DFT results

Measurements on NaCl (Fm-3m) find a cohesive energy of 153 kcal/mol, or 3.32 eV per atom. With DFT (r2SCAN), we obtain for rock-salt NaCl in Fm-3m a cohesive energy of 3.28 eV per atom.